DFT results

## GaInSSe, atomically thin sheet, both in-plane lattice constants changed by +0.5%
DFT (LDA) results
remark: doubtful
electron affinity: 4.59 eV

## cubic LuN (Fm3̄m, no. 225), +1.6% (001) biaxial strain, out-of-plane dimension fixed
DFT (LDA) results
density of electronic states g(E) within roughly 0.2 eV on either side of the Fermi level: 0.044 states/eV per atom
ΔE vs. the undeformed cell: 9.066 meV atom⁻¹
average in-plane stress (tensile positive): 7.478 GPa

## trigonal Pd₃Ni₂Au₄Sb₃ (P3m1, no. 156)
DFT-PBE results
V/N: 20.2 Å^3/atom

## orthorhombic Ti₂AlTlS₆ (Pmm2, no. 25)
DFT-PBEsol results
V/N: 24.1 Å^3/atom

## MnCoCl2Br2 (C2/m)
rVV10 results
remark: not the ground state
compression modulus: 24 GPa

## monoclinic Pb₂CrO₅ (C2/m, no. 12), +0.8% axial strain in the [100] direction
DFT-PBEsol results
lowest q = 0 optical phonon frequency ν_opt (minus sign if imaginary): 33.58 cm^-1
⟨ε_∞⟩: 5.433
orientationally averaged refractive index in the long-wavelength limit: 2.331
experiment: unstrained Pb2CrO5 (phoenicochroite, C2/m): refractive index 2.65 (at 589 nm, greatest principal value)

## tetragonal TaScPb₂O₆ (P4/mmm, no. 123)
DFT-PBE results
V/N: 13.8 Å^3/atom

## orthorhombic Al₆InSb₅As₂ (Imm2, no. 44)
PET-MAD-S 1.6 (machine-learned potential) results
VRH shear modulus G: 28.75 GPa
polycrystalline Young's modulus (Hill): 73.20 GPa

## monoclinic ReWSe₄ (P2₁/m, no. 11)
PBE+D3(BJ) results
formation enthalpy: -0.36 eV per atom

## SiSe2 (I-42d)
DFT-r2SCAN results
computed minimum direct band gap: 2.885 eV

## orthorhombic Ru₂CoHf₃B₃ (Amm2, no. 38), biaxially strained by +1% in the (100) plane
MACE-MPA-0 (machine-learned potential) results
ΔE vs. the undeformed cell: 3.021 meV atom⁻¹
average in-plane stress (tensile positive): 3.782 GPa

## trigonal Ca₂BaAs₂ (P3̄m1, no. 164)
DFT-PBEsol results
computed band gap: 1.31 eV

## Ga3AlP4 (Pmm2)
GFN1-xTB (tight binding) results
V/N: 22.2 Å^3/atom

## Sr2AsNbO6 (P4/mmm)
SevenNet-l3i5 (machine-learned potential) results
formation enthalpy: -2.35 eV per atom

## cubic RuSi₂ (Fm3̄m, no. 225)
DFT-r2SCAN results
V/N: 15.0 Å^3/atom

## MgSiSe₃, atomically thin sheet
DFT-PBE results
density of electronic states g(E) within roughly 0.2 eV on either side of the Fermi level: 0.335 states/eV per atom